Computed values

| compound | system | theory | remark | result |
|---|---|---|---|---|
| cubic boron arsenide | substitutional Co on the B site, lowest-energy structure taken separately for each charge | hybrid DFT (HSE06) | not checked against measurements | charge-state -1 relaxation volume, Fermi level pinned to the valence band edge 13.0 Å3; Ω_rel for q = -1 with EF at the conduction-band minimum 14.0 Å3; sensitivity of the defect formation energy to biaxial tensile strain in the (001) plane, charge state -1, electron chemical potential at the VBM -179 meV/%; slope of defect formation energy vs. tensile strain, uniaxial stress along [110], charge -1, Fermi level at the valence band edge -88 meV/% |
| W (tungsten) | complex of a substitutional Si dopant and a vacancy, minimum-energy geometry along the jump path | DFT (PBEsol) | this method missed its lab check | relaxation volume ΔV_rel -8.3 Å3 |